DFT results

We ran r2SCAN on the 96 O atoms in low-density a-InGaZnO<sub>4</sub> model with ρ = 5.24 g·cm⁻³ (defect-free, quenched sample 6) (remark: not checked against measurements; a learned potential made the glass) and found that its standard deviation of the initial-state O 1s core-level shift across atoms is 0.39 eV, its minimum initial-state O 1s binding energy shift relative to the mean is -0.94 eV and its max. initial-state O 1s BE shift (vs. the mean of these O atoms) is 1.04 eV. We ran PBEsol on HSE06 geometries on the mean line of the regular O atoms inside the amorphous SiO2 in a stack of SiO2 on Si(001) under 1.5% biaxial tension (remark: one small model of the interface) and found that its standard deviation of the initial-state O 1s core-level shift across atoms is 0.16 eV. When the 98 O atoms in amorphous In-Ga-Zn-O (In:Ga:Zn = 2:2:1) (defect-free, quenched sample 7) is calculated with r2SCAN (remark: not checked against measurements; a learned potential made the glass), the standard deviation of the initial-state O 1s core-level shift across atoms is 0.37 eV, the minimum initial-state O 1s binding energy shift relative to the mean is -0.79 eV and the max. initial-state O 1s BE shift (vs. the mean of these O atoms) is 1.21 eV.